Si dangling bond (backed by three Si) with added CH3 near the interface of SiO2 on Si0.75Ge0.25(001) strained to Si, at a depth of 0.8 Å in the Si$_{0.75}$Ge$_{0.25}$ from interface 2 by HSE06 hybrid DFT (remark: one site in one model; the site was built around H, so may be tight; a lower structure may be missing; its depth differs with its charge; not checked against measurements) → passivation reaction energy (negative if exothermic) exchanging atoms with graphite and H2 molecules (Fermi level at mid-gap of Si0.75Ge0.25) -1.23 eV, passivation reaction energy (negative if exothermic) from CH$_4$, releasing 1/2 H$_2$, Fermi level at mid-gap of Si$_{0.75}$Ge$_{0.25}$ 0.14 eV